DFT results

Compound; Case; Method; Remark; Result
La,Ge-codoped polar orthorhombic (Pca2_1) HfO2 with La on 12.5% and Ge on 6.25% of the cation sites and compensating vacancies on 3.12% of the O sites; relaxed lattice parameters and positions (zero stress), one Hf26La4Ge2O62 SQS, no configurational averaging; r²SCAN; "not checked against measurements; the polar phase is strongly distorted; the cell is held, and may deform if free"; mean optical permittivity 4.57
short-circuited SrIrO3/PbTiO3/SrIrO3 (001) capacitor with a tetragonal P4mm film and IrO2-terminated electrodes; 17 cation planes thick, ending in PbO, cubic perovskite SrIrO3 strained to fit the film, abrupt single-domain model, at the interface that the polarization points away from; r2SCAN+rVV10; not checked against measurements; "distance from the film's outermost cations to the electrode's first plane 2.44 Å; buckling of the electrode's first plane 0.23 Å; Bader charge of the nearer half of the electrode -0.11 e/nm²; mean Bader charge of the film's outermost O -1.08 e; greatest height of the film's O beyond its outermost cations 0.34 Å"
the first intermediate in the aqueous cleavage of the Si-N bond of Si(NH2)2F-NH2 (a cluster model of silicon nitride) by OH⁻; "3 further explicit waters, etchant at 1 mol/L, associative path; at this point: adduct"; B3LYP-D4/C-PCM; -; "Si-N distance (bond to the leaving group) 1.781 Å; Si-O distance (new bond) 1.793 Å; angle between the new bond and the bond to the leaving group 92 degrees"
gaseous SnS2; name: tin disulfide; ωB97M-V//ωB97X-D3(BJ); not checked against measurements; "vertical ionization energy 9.74 eV; adiabatic ionization energy 9.65 eV; vertical electron affinity 0.97 eV; adiabatic electron affinity 2.29 eV; anion vertical detachment energy 3.09 eV"
one aluminum atom incorporated on the silicon sublattice of CoSi at 0.6 Å below the Co/Si-terminated (100) face; -; rev-vdW-DF2; this method missed its lab check on pure metals; segregation energy (from the like site 4.4 Å deep, negative if this site is favored) 0.03 eV
nitrogen substituted on the oxygen site at the 180° domain wall on (100) in ferroelectric Pca2_1 HfO2; same tetragonal distortion in both domains, no polar-layer offset, q = -1, defect at nonpolar parent coordinates (0.25, 0.75, 0.25), 3-coordinate O site, 51 Å² of DW per defect, DW motion without O leaving its cation tetrahedron; HSE06 on r2SCAN+rVV10 geometries; "not checked against measurements; depends on the cell's width"; barrier for the same area of wall without the defect 0.337 eV
coincidence interface of Rh(111) with O-terminated α-quartz SiO2(0001); domain-matched at 13:4 surface unit cells, 13.9° twist, SiO2 carrying strains of -1.5% and -1.5%; r2SCAN+rVV10; "the same calculation in r2SCAN missed its lab check; an idealized interface; the bare oxygen-rich face may have a lower form; the clean interface may be only metastable"; "work of adhesion 4.13 J/m²; work of separation (each face keeping its interfacial atoms) 4.43 J/m²"
gas-phase reaction Co(MeCp)(CO)2 → Co(CO)2 + MeCp; -; a collision-limit estimate on r2SCAN-D4//PBE0-D3(BJ); not checked against measurements; "log10 of an upper bound on the high-pressure rate constant in s⁻¹ (200 °C) -20.0; log10 of an upper bound on the high-pressure rate constant in s⁻¹ (300 °C) -13.0; log10 of an upper bound on the high-pressure rate constant in s⁻¹ (400 °C) -8.2"
F on O's site in amorphous InGaZnO4; at an O site originally bonded to Ga at 1.92 Å, Zn at 1.94 Å, Zn at 1.99 Å, Zn at 2.06 Å, Fermi level at the conduction band minimum, against ½F2 and ½O2; HISS; "a learned potential made the glass; not checked against measurements; one site in one model"; "formation energy (charge +1) -0.01 eV; formation energy (charge -1) 1.04 eV"
dangling bond on a Si atom back-bonded to three Si, near the interface between SiO2 and Si-strained Si0.75Ge0.25(001); 0.8 Å into the Si0.75Ge0.25 from interface 2, total charge +1, reaction: Si-H + H on an anion → bare Si + H2; HISS + transition-state theory with a kT/h prefactor; "one path at one site in one model; the H2 is bound to the site; the same calculation in HSE06 missed its lab check"; "log10 of the zero-point-corrected reverse rate per second (at 125 °C) 8.8; log10 of the zero-point-corrected reverse rate per second (at 400 °C) 10.7"
gas-phase reaction SiMeCl3 + NH3 → SiCl3(NH2) + CH4; -; PBE0-D3(BJ); "not checked against measurements; the barrier from the reactants' complex may be much higher"; "activation enthalpy at 298 K (one step, from separated reactants) 190.9 kJ/mol; activation entropy at 298 K and 1 bar (one step, from separated reactants) -147 J/(mol K)"
a single Co adatom on one layer of pseudomorphic Au on Ru(0001); -; r2SCAN+rVV10; "not checked against measurements; a lower route may have been missed; the added element's arrangement is assumed"; barrier for exchange with a surface atom 0.846 eV
reaction TiCpCl3* → Ti(cyclo[CCHCHCHCH])Cl3* + H* on Si-terminated C49-TiSi2(021) (axes a < c < b); -; harmonic transition-state theory on rev-vdW-DF2; "this method missed its lab check on barriers; further bonds break past the saddle"; "log10 of the forward rate constant in s⁻¹ (200 °C) 4.1; log10 of the forward rate constant in s⁻¹ (300 °C) 5.5; log10 of the forward rate constant in s⁻¹ (400 °C) 6.4; log10 of the backward rate constant in s⁻¹ (300 °C, per site at unit coverages) -1.8; log10 of the reaction probability per collision from the gas (300 °C) -7.8"
reaction SiCH2CHCH2* → CH2CHCH2* + Si* on Si-terminated PtSi(011) (axes b < a < c); -; harmonic transition-state theory on RPBE//rev-vdW-DF2; -; "log10 of the forward rate constant in s⁻¹ (200 °C) 7.3; log10 of the forward rate constant in s⁻¹ (300 °C) 8.5; log10 of the forward rate constant in s⁻¹ (400 °C) 9.3; log10 of the backward rate constant in s⁻¹ (300 °C, per site at unit coverages) 10.0"
gas-phase reaction SiMe3(OiPr) → SiMe3(OH) + propene; -; ωB97M-V//PBE0-D3(BJ); not checked against measurements; "activation enthalpy at 298 K (one step) 258.3 kJ/mol; Gibbs energy of activation at 298 K and 1 bar (one step) 255 kJ/mol; Gibbs energy of activation at 500 K and 1 bar (one step) 253 kJ/mol; Gibbs energy of activation at 700 K and 1 bar (one step) 251 kJ/mol"
brookite TiO2(001) (Pbca, free-standing slab, 6 cation layers); 2 oxygen per 50 Å² of each face exchanged for 2 fluorine apiece, indices for lattice parameters 9.2, 5.4 and 5.1 Å; r2SCAN+rVV10; not checked against measurements; "surface energy (mean of both faces, relative to the crystal and free HF and H2O at 0 K) 0.03 J/m²; energy change from the bare film (per O replaced by 2 F, taking up HF and giving off H2O, negative if favorable) -2.136 eV; magnitude of the difference between its faces' vacuum levels 0.26 eV; change in ionisation energy from the bare film (from the bulk band edge, mean of both faces) 0.63 eV"